Computed values

## gas-phase reaction ZrCl4 + H2S → ZrCl3(SH) + HCl
transition-state theory on CCSD(T)//PBE0-D3(BJ) results
remark: not checked against measurements; the barrier from the reactants' complex may be much higher
log10 of the effective first-order rate constant in s⁻¹ for 100 Pa of coreactant at 200 °C: -4.3
log10 of the effective first-order rate constant in s⁻¹ for 100 Pa of coreactant at 300 °C: -2.9
log10 of the effective first-order rate constant in s⁻¹ for 100 Pa of coreactant at 400 °C: -2.0

## gas-phase reaction Mg(NEt2)2 + NH3 → Mg(NH2)(NEt2) + HNEt2
transition-state theory on r2SCAN-D4//PBE0-D3(BJ) results
remark: not checked against measurements; the saddle lies below the separated products; the reactants first form a complex; the barrier from the reactants' complex may be much higher; at the collision or kT/h limit
log10 of the effective first-order rate constant in s⁻¹ for 100 Pa of coreactant at 200 °C: 7.0
log10 of the effective first-order rate constant in s⁻¹ for 100 Pa of coreactant at 300 °C: 6.9

## gas-phase reaction SiHMe3 + H2O → SiMe3(OH) + H2
transition-state theory on ωB97M(2)//PBE0-D3(BJ) results
remark: not checked against measurements; the barrier from the reactants' complex may be much higher
log10 of the effective first-order rate constant in s⁻¹ for 100 Pa of coreactant at 200 °C: -15.1
log10 of the effective first-order rate constant in s⁻¹ for 100 Pa of coreactant at 300 °C: -12.0
log10 of the effective first-order rate constant in s⁻¹ for 100 Pa of coreactant at 400 °C: -9.8

## gas-phase reaction SiMe3(NMe2) + H2O → SiMe2(NMe2)(OH) + CH4
transition-state theory on CCSD(T)//PBE0-D3(BJ) results
remark: not checked against measurements; the barrier from the reactants' complex may be much higher
log10 of the effective first-order rate constant in s⁻¹ for 100 Pa of coreactant at 200 °C: -19.8
log10 of the effective first-order rate constant in s⁻¹ for 100 Pa of coreactant at 300 °C: -16.0
log10 of the effective first-order rate constant in s⁻¹ for 100 Pa of coreactant at 400 °C: -13.4

## the gas-phase reaction AlEt2Cl + H2O → AlEt2(OH) + HCl
transition-state theory on r2SCAN-D4//ωB97M-V results
remark: not checked against measurements; the saddle lies below the separated products; the reactants first form a complex; the barrier from the reactants' complex may be much higher
log10 of the effective first-order rate constant in s⁻¹ for 100 Pa of coreactant at 200 °C: 3.4
log10 of the effective first-order rate constant in s⁻¹ for 100 Pa of coreactant at 300 °C: 3.2
log10 of the effective first-order rate constant in s⁻¹ for 100 Pa of coreactant at 400 °C: 3.2

## the gas-phase reaction AsH2(tBu) + HF → AsH(tBu)F + H2
transition-state theory on r2SCAN-D4//PBE0-D3(BJ) results
remark: not checked against measurements; the barrier from the reactants' complex may be much higher
log10 of the effective first-order rate constant in s⁻¹ for 100 Pa of coreactant at 200 °C: -17.2
log10 of the effective first-order rate constant in s⁻¹ for 100 Pa of coreactant at 300 °C: -13.7
log10 of the effective first-order rate constant in s⁻¹ for 100 Pa of coreactant at 400 °C: -11.2

## gas-phase reaction As(OEt)3 + NH3 → As(NH2)(OEt)2 + EtOH
transition-state theory on ωB97M(2)//PBE0-D3(BJ) results
remark: not checked against measurements; the barrier from the reactants' complex may be much higher
log10 of the effective first-order rate constant in s⁻¹ for 100 Pa of coreactant at 200 °C: -9.1
log10 of the effective first-order rate constant in s⁻¹ for 100 Pa of coreactant at 300 °C: -7.1
log10 of the effective first-order rate constant in s⁻¹ for 100 Pa of coreactant at 400 °C: -5.8

## gas-phase reaction SnCl4 + NH3 → SnCl3(NH2) + HCl
transition-state theory on r2SCAN-D4//PBE0-D3(BJ) results
remark: not checked against measurements; the saddle lies below the separated products; the barrier from the reactants' complex may be much higher
log10 of the effective first-order rate constant in s⁻¹ for 100 Pa of coreactant at 200 °C: -2.3
log10 of the effective first-order rate constant in s⁻¹ for 100 Pa of coreactant at 300 °C: -1.4
log10 of the effective first-order rate constant in s⁻¹ for 100 Pa of coreactant at 400 °C: -0.7

## gas-phase reaction SeF2 + H2O → SeF(OH) + HF
transition-state theory on ωB97M(2)//PBE0-D3(BJ) results
remark: not checked against measurements; the barrier from the reactants' complex may be much higher
log10 of the effective first-order rate constant in s⁻¹ for 100 Pa of coreactant at 200 °C: -9.8
log10 of the effective first-order rate constant in s⁻¹ for 100 Pa of coreactant at 300 °C: -7.6
log10 of the effective first-order rate constant in s⁻¹ for 100 Pa of coreactant at 400 °C: -6.1

## gas-phase reaction TiEt4 + H2O → TiEt3(OH) + C2H6
transition-state theory on ωB97M(2)//PBE0-D3(BJ) results
remark: not checked against measurements; the barrier from the reactants' complex may be much higher
log10 of the effective first-order rate constant in s⁻¹ for 100 Pa of coreactant at 200 °C: 0.0
log10 of the effective first-order rate constant in s⁻¹ for 100 Pa of coreactant at 300 °C: 0.2
log10 of the effective first-order rate constant in s⁻¹ for 100 Pa of coreactant at 400 °C: 0.4

## gas-phase reaction SnI4 + H2O → SnI3(OH) + HI
transition-state theory on ωB97M(2)//PBE0-D3(BJ) results
remark: not checked against measurements; the barrier from the reactants' complex may be much higher
log10 of the effective first-order rate constant in s⁻¹ for 100 Pa of coreactant at 200 °C: -6.7
log10 of the effective first-order rate constant in s⁻¹ for 100 Pa of coreactant at 300 °C: -4.9
log10 of the effective first-order rate constant in s⁻¹ for 100 Pa of coreactant at 400 °C: -3.6

## gas-phase reaction SiBr4 + H2O → SiBr3(OH) + HBr
transition-state theory on CCSD(T)//PBE0-D3(BJ) results
remark: not checked against measurements; the barrier from the reactants' complex may be much higher
log10 of the effective first-order rate constant in s⁻¹ for 100 Pa of coreactant at 200 °C: -6.7
log10 of the effective first-order rate constant in s⁻¹ for 100 Pa of coreactant at 300 °C: -5.0
log10 of the effective first-order rate constant in s⁻¹ for 100 Pa of coreactant at 400 °C: -3.8

## gas-phase reaction MoO2(iPr-amd)2 + NH3 → MoO2(NH2)(iPr-amd) + HiPr-amd, iPr-amd: N,N'-diisopropylacetamidinato
transition-state theory on ωB97M-V//PBE0-D3(BJ) results
remark: not checked against measurements; the barrier from the reactants' complex may be much higher
log10 of the effective first-order rate constant in s⁻¹ for 100 Pa of coreactant at 200 °C: -7.3
log10 of the effective first-order rate constant in s⁻¹ for 100 Pa of coreactant at 300 °C: -5.8
log10 of the effective first-order rate constant in s⁻¹ for 100 Pa of coreactant at 400 °C: -4.7

## gas-phase reaction GeMe4 + NH3 → GeMe3(NH2) + CH4
transition-state theory on ωB97M(2)//PBE0-D3(BJ) results
remark: not checked against measurements; the barrier from the reactants' complex may be much higher
log10 of the effective first-order rate constant in s⁻¹ for 100 Pa of coreactant at 200 °C: -22.8
log10 of the effective first-order rate constant in s⁻¹ for 100 Pa of coreactant at 300 °C: -18.2
log10 of the effective first-order rate constant in s⁻¹ for 100 Pa of coreactant at 400 °C: -15.0

## gas-phase reaction Co(MeCp)(cod) + NH3 → Co(NH2)(cod) + MeCpH, cod: 1,5-cyclooctadiene
transition-state theory on PBE0-D3(BJ) results
remark: not checked against measurements; the products need a change of spin; the barrier from the reactants' complex may be much higher
log10 of the effective first-order rate constant in s⁻¹ for 100 Pa of coreactant at 200 °C: -18.8
log10 of the effective first-order rate constant in s⁻¹ for 100 Pa of coreactant at 300 °C: -15.0
log10 of the effective first-order rate constant in s⁻¹ for 100 Pa of coreactant at 400 °C: -12.4

## the gas-phase reaction Sb(OtBu)3 + H2O → Sb(OH)(OtBu)2 + tBuOH
transition-state theory on ωB97M-V//PBE0-D3(BJ) results
remark: not checked against measurements; the barrier from the reactants' complex may be much higher
log10 of the effective first-order rate constant in s⁻¹ for 100 Pa of coreactant at 200 °C: -3.6
log10 of the effective first-order rate constant in s⁻¹ for 100 Pa of coreactant at 300 °C: -2.7
log10 of the effective first-order rate constant in s⁻¹ for 100 Pa of coreactant at 400 °C: -2.0

## the gas-phase reaction SiH3Cl + HF → SiH3F + HCl
transition-state theory on r2SCAN-D4//PBE0-D3(BJ) results
remark: not checked against measurements; the barrier from the reactants' complex may be much higher
log10 of the effective first-order rate constant in s⁻¹ for 100 Pa of coreactant at 200 °C: -6.6
log10 of the effective first-order rate constant in s⁻¹ for 100 Pa of coreactant at 300 °C: -4.8
log10 of the effective first-order rate constant in s⁻¹ for 100 Pa of coreactant at 400 °C: -3.5

## gas-phase reaction Hf(NEtMe)4 + NH3 → Hf(NH2)(NEtMe)3 + HNEtMe
transition-state theory on ωB97M-V//PBE0-D3(BJ) results
remark: not checked against measurements; the barrier from the reactants' complex may be much higher
log10 of the effective first-order rate constant in s⁻¹ for 100 Pa of coreactant at 200 °C: 0.5
log10 of the effective first-order rate constant in s⁻¹ for 100 Pa of coreactant at 300 °C: 0.7
log10 of the effective first-order rate constant in s⁻¹ for 100 Pa of coreactant at 400 °C: 1.0

## gas-phase reaction Ti(OEt)4 + H2O → Ti(OH)(OEt)3 + EtOH
transition-state theory on ωB97M(2)//PBE0-D3(BJ) results
remark: not checked against measurements; the saddle lies below the separated products; the barrier from the reactants' complex may be much higher
log10 of the effective first-order rate constant in s⁻¹ for 100 Pa of coreactant at 200 °C: 0.0
log10 of the effective first-order rate constant in s⁻¹ for 100 Pa of coreactant at 300 °C: 0.3
log10 of the effective first-order rate constant in s⁻¹ for 100 Pa of coreactant at 400 °C: 0.5

## gas-phase reaction SiH2(NMe2)2 + NH3 → SiH2(NH2)(NMe2) + HNMe2
transition-state theory on ωB97M(2)//PBE0-D3(BJ) results
remark: not checked against measurements; the barrier from the reactants' complex may be much higher
log10 of the effective first-order rate constant in s⁻¹ for 100 Pa of coreactant at 200 °C: -10.6
log10 of the effective first-order rate constant in s⁻¹ for 100 Pa of coreactant at 300 °C: -8.4
log10 of the effective first-order rate constant in s⁻¹ for 100 Pa of coreactant at 400 °C: -6.9

## gas-phase reaction Zr(NEt2)4 + H2O → Zr(NEt2)3(OH) + HNEt2
transition-state theory on r2SCAN-D4//PBE0-D3(BJ) results
remark: not checked against measurements; the reactants first form a complex; the barrier from the reactants' complex may be much higher
log10 of the effective first-order rate constant in s⁻¹ for 100 Pa of coreactant at 200 °C: 3.5
log10 of the effective first-order rate constant in s⁻¹ for 100 Pa of coreactant at 300 °C: 3.1
log10 of the effective first-order rate constant in s⁻¹ for 100 Pa of coreactant at 400 °C: 2.9

## the gas-phase reaction PCl3 + HF → PFCl2 + HCl
transition-state theory on ωB97M(2)//PBE0-D3(BJ) results
remark: not checked against measurements; the barrier from the reactants' complex may be much higher
log10 of the effective first-order rate constant in s⁻¹ for 100 Pa of coreactant at 200 °C: -13.0
log10 of the effective first-order rate constant in s⁻¹ for 100 Pa of coreactant at 300 °C: -10.1
log10 of the effective first-order rate constant in s⁻¹ for 100 Pa of coreactant at 400 °C: -8.1

## gas-phase reaction GeCl4 + HF → GeFCl3 + HCl
transition-state theory on r2SCAN-D4//PBE0-D3(BJ) results
remark: not checked against measurements; the barrier from the reactants' complex may be much higher
log10 of the effective first-order rate constant in s⁻¹ for 100 Pa of coreactant at 200 °C: -7.2
log10 of the effective first-order rate constant in s⁻¹ for 100 Pa of coreactant at 300 °C: -5.4
log10 of the effective first-order rate constant in s⁻¹ for 100 Pa of coreactant at 400 °C: -4.1

## gas-phase reaction TiCp2Me2 + H2 → TiCp2HMe + CH4
transition-state theory on ωB97M-V results
remark: not checked against measurements
log10 of the effective first-order rate constant in s⁻¹ for 100 Pa of coreactant at 200 °C: -8.0
log10 of the effective first-order rate constant in s⁻¹ for 100 Pa of coreactant at 300 °C: -6.0
log10 of the effective first-order rate constant in s⁻¹ for 100 Pa of coreactant at 400 °C: -4.7